Computed values

WNb (space group P4$_2$/mmc) by LDA → DOS within ~0.2 eV of E$_F$ 0.957 states/eV per atom
Mo4Ir3Rh (space group I4/mmm) by PET-OMAD-S (machine-learned potential) → formation enthalpy -0.3 eV/atom